bare W(110) surface, bis(tert-butylimido)bis(dimethylamido)molybdenum adsorbed, 1.48 nm² of surface per supercell by rev-vdW-DF2//r2SCAN+rVV10 (remark: this method missed its lab check on desorption) -> non-dissociative adsorption energy (negative if bound) -4.83 eV
Si(001)-(2×1):H with non-rebonded SB steps, reaction Si2H6(g) + H* → SiH3* + SiH4(g) (exchange with a surface group; the molecule's Si atom gives one of its own H atoms to the leaving group, and takes the surface's) at a surface Si atom at a step's edge, slab model with a 4.73 nm² lateral cell by rev-vdW-DF2//r2SCAN+rVV10 (remark: not checked against measurements) -> activation barrier from the adsorbed state 1.63 eV, transition-state energy relative to the separated reactants 1.32 eV, energy barrier of the reverse surface reaction, from adsorbed products 1.69 eV, E_a,overall incl. desorption (largest energy increase from any state to a later one) 1.63 eV
Al(CH₃CH(CH₂)CH₃)2Cl → Al(CH₃CH(CH₂)CH₃)Cl + CH₃CH(CH₂)CH₃ (all species adsorbed, Al₃Sc(111), Al/Sc termination) by rev-vdW-DF2 (remark: this method missed its lab check) -> activation energy from the adsorbed reactant 0.62 eV, transition-state level on the energy profile, with the gas-phase reactant as zero -1.29 eV
bare Cu2O(111), ordered monolayer of the sulfonic acid C6H6O3S (R-SO3H → RSO3* + H*, R = phenyl, H* on a surface anion) by r2SCAN+rVV10 on rev-vdW-DF2 geometries (remark: this kind of calculation missed its lab check; a non-stoichiometric surface may be more stable; at one density or more, not every molecule is bonded to the surface; at one density or more, protons moved, so the layer isn't quite the equation's product; at one density or more, includes a rearrangement of the surface) -> surface coverage giving the lowest energy per molecule, out of 3.23 and 4.84 3.23 molecules/nm²
B-diniobium pentoxide [C2/c], point defect W_Nb by DD-RSH-CAM -> nearest-neighbour distance d_NN of W (neighbour: O), charge +1 1.73 angstrom, magnitude of the W displacement from its lattice site for defect charge +1 0.05 angstrom, nearest-neighbour distance d_NN of W (neighbour: O), charge 0 1.73 angstrom, magnitude of the W displacement from its lattice site for defect charge 0 0.09 angstrom, nearest-neighbour distance d_NN of W (neighbour: O), charge -1 1.84 angstrom, magnitude of the W displacement from its lattice site for defect charge -1 0.13 angstrom
elementary step Ru(PF₂)₂(PF₃)* + * → Ru(PF₂)₂* + PF₃* on Ru(0001) by rev-vdW-DF2 -> length of the breaking Ru-F bond in the transition state 2.75 angstrom, absolute value of the transition-state imaginary frequency, frozen slab 85 cm-1, total net Bader charge of the adsorbed species in the TS geometry -0.43 e, ZPE difference between transition state and initial state -0.01 eV
gas-phase reaction Al(CH3CH(CH2)CH3)2I → AlH(CH3CH(CH2)CH3)I + CH3C(CH2)CH3 by r2SCAN-D4//PBE0-D3(BJ) (remark: the same calculation in ωB97M-V missed its lab check) -> molar reaction enthalpy at 298 K 112.0 kJ mol⁻¹
gas-phase protolysis MoOCl4 + (CH3)3CNH2 → MoO((CH3)3CNH)Cl3 + HCl by ωB97M-V//ωB97X-D3(BJ) -> Eckart tunneling coefficient of the highest-lying transition state at 100 °C 1.3, Eckart tunneling coefficient of the highest-lying transition state at 200 °C 1.2, Eckart tunneling coefficient of the highest-lying transition state at 300 °C 1.1, Eckart tunneling coefficient of the highest-lying transition state at 400 °C 1.1
monoclinic zirconium(IV) oxide [P2₁/c], C_O-v_O associate, charge +1, spin 1/2, on the O site with 4 Zr at a mean 2.21 Å and the O site with 3 Zr at a mean 2.09 Å, about C1 symmetry, nucleus: O with 3 Zr at 2.03 to 2.19 Å, 3.05 Å from the atom with the most spin by DD-PBE0 on HSE06 geometries (remark: this charge is never the stable one) -> isotropic ¹⁷O hyperfine constant A_iso -4.38 MHz, A_dip(¹⁷O) (A∥ = A_iso + 2A_dip) -3.90 MHz, ¹⁷O quadrupole coupling constant 0.72 MHz, atomic spin population (Voronoi partitioning) 0.023 electrons
bare Cu(111) surface, reaction [Cl]* + Ru(EtCp)2 → EtCp* + [Cl]Ru(EtCp) (Ru(EtCp)2 = bis(ethylcyclopentadienyl)ruthenium) at a full inhibitor layer of trichloro(propyl)silane (bound by Si(nPr)Cl3 → SiC3H7Cl2* + Cl*; 2.0 per nm²), 1.48 nm² of surface per supercell by optB88-vdW//r2SCAN+rVV10 (remark: not checked against measurements) -> reaction energy between isolated reactants and isolated products 2.45 eV
alpha-AlF3 [R-3c], interstitial Ti by DD-RSH-CAM (remark: a lower state may be missing; the guest may have taken a host atom's site; less sure for a partly filled d or f shell; the carriers may be the host's own; a charge may not be stable; the host's gap may be too wide; this method missed its lab check) -> E(4+/3+) - E_VBM 4.01 eV, E_CBM - E(4+/3+) 11.51 eV
H₂O* + O* → 2 OH* on the Pt(111) surface by rev-vdW-DF2 (remark: not checked against measurements) -> reaction energy relative to isolated adsorbed species, without coadsorbate interactions 0.62 eV
gas-phase dissociative ionization e⁻ + GaEt3 → GaEt2 + C2H5⁺ + 2 e⁻ by PBE0-D3(BJ)//ωB97X-D3(BJ) (remark: not checked against measurements) -> reaction threshold energy from thermochemistry at 0 K 11.02 eV
isolated neutral Cr–Mn diatomic system, projectile: Cr, target: Mn at rest, energy: lab frame, scattering: classical, potential: repulsive part, state: lowest found by scalar-relativistic r2SCAN (remark: not checked against measurements) -> S_n at 195 eV 269 eV Å², S_n at 584 eV 513 eV Å², S_n at 1946 eV 961 eV Å², S_n at 5839 eV 1490 eV Å²
gaseous CN⁺, triplet, cation of: cyano radical by ωB97X-D3(BJ) -> ZPE correction 0.114 eV, harmonic frequency 1838 cm-1
hafnon (hafnium(IV) silicate), point defect P_O, using elemental reference phases for the atomic chemical potentials by DFT-HSE06 (remark: not checked against measurements) -> defect formation energy at mid-gap 8.93 eV, energetically most favorable charge state, Fermi level halfway between VBM and CBM 0.00 e, E_f(q = +3, E_F = E_VBM) -0.30 eV, E_f(q = +1, E_F = E_VBM) 5.44 eV, E_f(q = 0, E_F = E_VBM) 8.93 eV, E_f(q = -1, E_F = E_VBM) 12.99 eV